Computed values

[HSE06 ΔSCF on r2SCAN geometries] germanium (Ge), P–F complex (P_Ge–F_i), at the measured lattice, charge 0, atom: P with 4 Ge at 2.40 to 2.62 Å, part of the defect (remark: such values missed their lab check, which had only other elements; one k-point can split like atoms by about 0.3 eV): P 2p core-level shift with respect to P_Ge in the +1 charge state = -0.60 eV
[B2GP-PLYP-D3(BJ)//ωB97X-D3(BJ)] HfF4⁻ formation through loss of neutral AsH3 in DEA to gaseous HfF4(AsH3) (remark: not checked against measurements): Eth (thermochemical, 0 K) = 0.03 eV
[transition-state theory on r2SCAN+rVV10] bare Cu(111), reaction [C2H2N3]* + HfCl4 → Cl* + [C2H2N3]HfCl3* at a full inhibitor layer of 1,2,4-triazole (bound by triazole → C2H2N3* + ½ H2; 5.4 per nm²), 1.48 nm² cell, gas at 10 Pa (remark: not checked against measurements; from a constrained structure, not a true saddle; the top may be a constrained point on the way into the layer; with estimated vibrations): log10 A (s⁻¹), reaction from the adsorbed state, 250 °C = 13.1, log10 of the first-order rate constant for reaction of the adsorbed species, in s⁻¹, at 250 °C = 1.3
[PBEsol on HSE06 geometries] α-quartz SiO2 (P3221), P on Si's site next to a vacancy of Si, charge 0, spin 1/2, about C1 symmetry, nucleus: O with 1 O at 1.33 Å, part of the defect and with the most spin: ¹⁷O Fermi contact term = -17.8 MHz, axial component of the ¹⁷O hyperfine tensor, (A∥ − A_iso)/2 = -111 MHz, ¹⁷O NQCC = 18.9 MHz, spin density integrated over the atom's Voronoi cell = 0.672 electrons
[r2SCAN on HSE06 geometries] indium gallium zinc oxide (InGaZnO4) (P2/m), Al–O complex (Al_Ga–O_i), Ga and Zn ordered in rows, charge +1, spin 1/2, about Cs symmetry, nucleus: O with 1 O at 1.31 Å, 1 Al at 1.95 Å and 1 In at 2.36 Å, part of the defect and with the most spin (remark: the sign means little, as η is near 1): ¹⁷O NQCC = -13.5 MHz
[rev-vdW-DF2] elementary step NH3* + O* → NH2* + OH* on Co/Si-terminated CoSi(100) (remark: this method missed its lab check; a lower minimum lies just before the saddle): E_act vs. separately adsorbed reactants = 0.81 eV
[r2SCAN on r2SCAN+rVV10 geometries] bare, unpassivated (0001) surface of the α polymorph of Al2O3, C atom (bonded to H and 2 C, and to Al of the surface; one of 2 alike) of intact adsorbed MgCp2, adsorbate coverage of 0.73 per nm² (remark: partly dissociated, with a bond stretched by over 18%): atoms-in-molecules (AIM) charge on C in the ground state = -0.47 e, Bader charge on C in the core-hole state, including the charge of the hole = -1.41 e, Bader electron gain ΔN of the adsorbate in response to core ionization (overestimates the transferred charge) = 0.13, max–min spread in initial-state C 1s chemical shifts among like atoms = 0.09 eV
[DFT-r2SCAN] non-crystalline In-Zn oxide of metal composition In:Zn = 5:1, 11 O atoms (those within 4 Å of the defect) at interstitial H (charge -1; as H on metal; nearest metals In at 2.0 Å, In at 2.0 Å, In at 2.7 Å, In at 3.1 Å and In at 3.2 Å) (remark: not checked against measurements; a learned potential made the glass; usually not the lowest form at this charge; includes a lasting rearrangement of the glass; without the cell's charged background, about 0.2 eV higher per unit of positive charge): average initial-state O 1s core-level binding energy shift relative to the same atoms in the defect-free structure = 0.01 eV